Calculated properties

Task: estimate the DFT-r2SCAN result for the (010) surface of Ni7Al3 (space group C2/m) (3.6 Å slab).
Answer: average nearest-neighbor distance ⟨dNN⟩ 2.353 Å, film thickness (nucleus to nucleus) 2.138 Å and smallest interatomic separation 2.317 Å

Q: What does DFT-r2SCAN give for the (001) surface of Ba2CuO4 (space group I4/mmm) (19.1 Å slab)?
A: The average nearest-neighbor distance ⟨dNN⟩ is 2.159 Å, the film thickness (nucleus to nucleus) is 16.68 Å and the smallest interatomic separation is 1.885 Å.